| Compound | Case | Functional | Remark | Result |
|---|---|---|---|---|
| Sc at the Σ5 (001) twist grain boundary in bcc Mo | one solute atom per 0.99 nm² | r²SCAN | not checked against measurements | surface binding energy of the solute relative to a substitutional site in bulk Mo, negative for binding, at the most stable site on either fracture surface -1.65 eV |
| Pt at the Mo(110)/β-Si$_3$N$_4$(0001) coincidence interface | one solute atom per 1.05 nm², matched at 15:2 surface cells, rotated by 19.5°, Si3N4 strained by 3.6% and 1.5% | r²SCAN | not checked against measurements; an idealized interface, with no sites tried inside the Si3N4; the fracture surfaces are metastable | fracture-surface segregation energy of a solute in Mo, from a bulk substitutional site to the Mo fracture surface, negative if bound -1.30 eV |
| Ga at the Mo(110)/TiN(001) coincidence interface | one solute atom per 0.84 nm², matched at 12:10 surface cells, rotated by 26.2°, TiN strained by -1.9% and -4.1% | r²SCAN | not checked against measurements; an idealized interface, with no sites tried inside the TiN; the fracture surfaces are metastable | fracture-surface segregation energy of a solute in Mo, from a bulk substitutional site to the Mo fracture surface, negative if bound -2.47 eV |